Computed values

CoAl (space group P213) | DFT-PBEsol | D(E) averaged from about 0.2 eV below to about 0.2 eV above EF: 0.776 states/eV per atom | G_VRH: 91.73 GPa | polycrystalline Young's modulus (Hill): 235.0 GPa | elastic constant C11: 315.5 GPa | elastic constant C12: 110.1 GPa | elastic constant C44: 85.08 GPa [expt.: CoAl (B2, Pm-3m): Young's modulus = 294 GPa]
WSi2 (space group P6/mmm) | DFT-PBE | D(E) averaged from about 0.2 eV below to about 0.2 eV above EF: 0.424 states/eV per atom | energy relative to the P6222 phase: 611.1 meV atom⁻¹
tetragonal dicopper antimonide (space group P4/nmm, tetragonal) | DFT-PBEsol | D(E) averaged from about 0.2 eV below to about 0.2 eV above EF: 0.292 states/eV per atom
tetragonal Hg1 N2 Ti2 (space group P4mm, tetragonal) | AM05 | D(E) averaged from about 0.2 eV below to about 0.2 eV above EF: 0.422 states/eV per atom
orthorhombic Be1 Se3 Zn2 (space group Immm, orthorhombic) | DFT-PBEsol (remark: doubtful) | D(E) averaged from about 0.2 eV below to about 0.2 eV above EF: 0.215 states/eV per atom
tetragonal Co2 Rh1 Ta1 (space group P4/mmm, tetragonal), (100)-plane biaxial strain: +0.75% | AM05 | D(E) averaged from about 0.2 eV below to about 0.2 eV above EF: 0.858 states/eV per atom | average electron speed at the Fermi level: 3.019 10⁵ m/s
tetragonal Ru2 Ta1 Ti1 (space group P4/mmm, tetragonal), (100)-plane biaxial strain: -3% | LAK | D(E) averaged from about 0.2 eV below to about 0.2 eV above EF: 0.684 states/eV per atom
Nb1 S1 Se1, 2D form | DFT (LDA) | D(E) averaged from about 0.2 eV below to about 0.2 eV above EF: 0.888 states/eV per atom
tetragonal Fe3 Mn1 (space group P4/mmm, tetragonal) | DFT-PBE | D(E) averaged from about 0.2 eV below to about 0.2 eV above EF: 1.129 states/eV per atom | average electron speed at the Fermi level: 2.527 10⁵ m/s | near-EF spin polarization: 53.29 % | highest spin magnetic moment among all atomic sites: 2.229 Bohr magnetons
TiCd (space group P4/nmm), on the lattice of TiAg | DFT-PBEsol | D(E) averaged from about 0.2 eV below to about 0.2 eV above EF: 0.764 states/eV per atom
tetragonal O6 Sr2 Ta1 Ti1 (space group P4/mmm, tetragonal) | DFT-PBEsol | D(E) averaged from about 0.2 eV below to about 0.2 eV above EF: 0.215 states/eV per atom
rhombohedral Bi1 La1 O6 V2 (space group R32, rhombohedral) | DFT-PBEsol | D(E) averaged from about 0.2 eV below to about 0.2 eV above EF: 0.610 states/eV per atom | near-EF spin polarization: 91.11 % | highest spin magnetic moment among all atomic sites: 1.673 Bohr magnetons